First-principles data

bare TiN(100), dicarbonyl(methylcyclopentadienyl)(nitrosyl)molybdenum adsorbed on a full inhibitor layer of butanethiol (bound by BuSH → C4H9S* + ½ H2; 5.6 per nm²), less one molecule per cell,, 1.78 nm² cell, gas at 10 Pa by transition-state theory on rev-vdW-DF2//r2SCAN+rVV10 (remark: not checked against measurements; the reference layer relaxed to a lower form; with estimated vibrations) => log10 of the equilibrium fractional coverage by the intact molecule at 250 °C, ignoring reactions -10.2
clean Ru(0001), tricarbonyl(trimethylenemethane)ruthenium adsorbed on a full inhibitor layer of isopropanol (bound by iPrOH → C3H7O* + ½ H2; 3.8 per nm²), less one molecule per cell,, 1.57 nm² supercell, gas pressure 10 Pa by transition-state theory on rev-vdW-DF2//r2SCAN+rVV10 (remark: not checked against measurements; the inhibitors move aside, over an unknown barrier; with estimated vibrations) => log10 of the equilibrium fractional coverage by the intact molecule at 250 °C, ignoring reactions 0.0
amorphous Si₃N₄ with 4.3 NH₂ and 4.3 NH per 100 Å² of surface, butanoic acid adsorbed, 1.16 nm² supercell, gas pressure 10 Pa by transition-state theory on optB88-vdW//r2SCAN+rVV10 (remark: not checked against measurements; one patch of a glass that a learned potential made; the slab has a lower form) => log10 of the equilibrium fractional coverage by the intact molecule at 250 °C, ignoring reactions -3.1
amorphous HfO₂ with 6.7×10¹⁴ OH/cm², methoxo(methyl)bis(methylcyclopentadienyl)hafnium adsorbed on a full inhibitor layer of trimethoxy(propyl)silane (bound by Si(nPr)(OMe)3 + H* → SiC5H13O2* + CH4O; 2.5 per nm²), 1.19 nm² supercell, gas pressure 10 Pa by transition-state theory on ωB97M-V//r2SCAN+rVV10 (remark: not checked against measurements; one patch of a glass that a learned potential made; with estimated vibrations) => log10 of the equilibrium fractional coverage by the intact molecule at 250 °C, ignoring reactions -6.3
amorphous Al₂O₃ with 7.2×10¹⁴ OH/cm², dicarbonyl(methylcyclopentadienyl)(nitrosyl)molybdenum adsorbed on a full inhibitor layer of (dimethylamino)trimethylsilane (bound by SiMe3(NMe2) + H* → SiC3H9* + C2H7N; 2.7 per nm²), less one molecule per cell,, 1.11 nm² supercell, gas pressure 10 Pa by transition-state theory on rev-vdW-DF2//r2SCAN+rVV10 (remark: not checked against measurements; one patch of a glass that a learned potential made; the slab has a lower form; with estimated vibrations) => log10 of the equilibrium fractional coverage by the intact molecule at 250 °C, ignoring reactions -9.5
Si(100)-(2×1) with H-Si-Si-H surface dimers (one H per dimer atom), PCl3 adsorbed, 1.18 nm² supercell, gas pressure 10 Pa by transition-state theory on HSE06-D3(BJ)//r2SCAN+rVV10 (remark: not checked against measurements) => log10 of the equilibrium fractional coverage by the intact molecule at 250 °C, ignoring reactions -8.1
clean W(110), tricarbonyl(cycloheptatriene)molybdenum adsorbed, 1.13 nm² supercell, gas pressure 10 Pa by transition-state theory on r2SCAN+rVV10 (remark: the adsorbed molecule has a nearly broken bond) => log10 of the equilibrium fractional coverage by the intact molecule at 250 °C, ignoring reactions 0.0
F-terminated amorphous SiO₂ (4.1 F nm⁻²), (dimethylamino)trimethylsilane adsorbed, 1.45 nm² supercell, gas pressure 10 Pa by transition-state theory on rev-vdW-DF2//r2SCAN+rVV10 (remark: not checked against measurements; one patch of a glass that a learned potential made; the slab has a lower form) => log10 of the equilibrium fractional coverage by the intact molecule at 250 °C, ignoring reactions -9.1
clean Mo(110), bis(ethylbenzene)molybdenum adsorbed on a full inhibitor layer of butylphosphonic acid (bound by BuPO3H2 → PC4H10O3* + ½ H2; 5.9 per nm²), 1.54 nm² supercell, gas pressure 10 Pa by transition-state theory on optB88-vdW//r2SCAN+rVV10 (remark: not checked against measurements; with estimated vibrations) => log10 of the equilibrium fractional coverage by the intact molecule at 250 °C, ignoring reactions -8.7
clean C54-TiSi₂(001) surface, MoO2Cl2 adsorbed on a full inhibitor layer of 3-hexyne (bound by hexyne → C6H9* + H*; 2.6 per nm²), 1.57 nm² supercell, gas pressure 10 Pa by transition-state theory on r2SCAN+rVV10 (remark: not checked against measurements; the slab has a lower form; with estimated vibrations) => log10 of the equilibrium fractional coverage by the intact molecule at 400 °C, ignoring reactions 0.0
clean Cu(111), RuO4 adsorbed on a full inhibitor layer of 3-hexyne (bound by hexyne → C6H9* + ½ H2; 2.7 per nm²), less one molecule per cell,, 1.48 nm² supercell, gas pressure 10 Pa by transition-state theory on optB88-vdW//r2SCAN+rVV10 (remark: not checked against measurements; with estimated vibrations) => log10 of the equilibrium fractional coverage by the intact molecule at 250 °C, ignoring reactions 0.0
GaN(0001), with OH on three in four of the top Ga atoms and H2O on the rest, aniline adsorbed, 1.05 nm² cell, gas at 10 Pa by transition-state theory on HSE06-D3(BJ)//r2SCAN+rVV10 (remark: not checked against measurements; the polar slab has an unscreened field; the slab has a lower form) => log10 of the equilibrium fractional coverage by the intact molecule at 250 °C, ignoring reactions -6.7
amorphous TiO₂ with 4.1×10¹⁴ OH/cm², tetrakis(dimethylamido)hafnium adsorbed on a full inhibitor layer of pyridine (bound by pyridine + H* → C5H6N*; 1.4 per nm²), 1.46 nm² supercell, gas pressure 10 Pa by transition-state theory on optB88-vdW//r2SCAN+rVV10 (remark: not checked against measurements; one patch of a glass that a learned potential made; the reference layer relaxed to a lower form; with estimated vibrations) => log10 of the equilibrium fractional coverage by the intact molecule at 250 °C, ignoring reactions -1.3
model native oxide of Cu: Cu₂O(100), bridging OH coverage 5.6 per nm², bis(ethylcyclopentadienyl)ruthenium adsorbed on a full inhibitor layer of acetic acid (bound by AcOH + OH* → C2H3O2* + H2O; 5.6 per nm²), less one molecule per cell,, 1.43 nm² supercell, gas pressure 10 Pa by transition-state theory on optB88-vdW//r2SCAN+rVV10 (remark: not checked against measurements; with estimated vibrations) => log10 of the equilibrium fractional coverage by the intact molecule at 250 °C, ignoring reactions -6.2
amorphous Si2N2O with 1.7 NH2, 3.4 OH and 3.4 NH per nm², AsH3 adsorbed, 1.18 nm² cell, gas at 10 Pa by transition-state theory on ωB97M-V//r2SCAN+rVV10 (remark: not checked against measurements; one patch of a glass that a learned potential made; the slab has a lower form) => log10 of the equilibrium fractional coverage by the intact molecule at 250 °C, ignoring reactions -8.0
clean Co(0001), MoCl5 adsorbed on a full inhibitor layer of acetic acid (bound by AcOH → C2H3O2* + ½ H2; 6.8 per nm²), 1.47 nm² supercell, gas pressure 10 Pa by transition-state theory on rev-vdW-DF2//r2SCAN+rVV10 (remark: not checked against measurements; each molecule is taken to wait as the bound ion; the adsorbed precursor is ionized, so this holds only at about one per cell; with estimated vibrations) => log10 of the equilibrium fractional coverage by the intact molecule at 400 °C, ignoring reactions -3.9